Simulation summary

near-interface Si dangling bond (three Si–C back bonds) in SiO2/4H-SiC(1-100) after H addition, 0.4 Å on the 4H-SiC side of interface 2 | r²SCAN (remark: one site in one model; this method missed its lab check) | Si-H bond length, charge state 0: 1.471 Å | harmonic wavenumber of the Si-H stretching vibration for charge state 0: 2288 1/cm | anharmonic Si–H stretching frequency, charge state 0: 2224 1/cm | harmonic Si–²H stretching frequency, charge state 0: 1646 1/cm | anharmonic Si–D stretching-mode wavenumber (q = 0): 1613 1/cm
Si dangling bond (backed by two O and one Si) with added H near the interface of SiO2 on Si(111), 1.4 Å into the a-SiO2 from interface 1 | r²SCAN (remark: one site in one model; this method missed its lab check) | Si-H bond length, charge state 0: 1.484 Å | harmonic wavenumber of the Si-H stretching vibration for charge state 0: 2200 1/cm | anharmonic Si–H stretching frequency, charge state 0: 2131 1/cm | harmonic Si–²H stretching frequency, charge state 0: 1583 1/cm | anharmonic Si–D stretching-mode wavenumber (q = 0): 1547 1/cm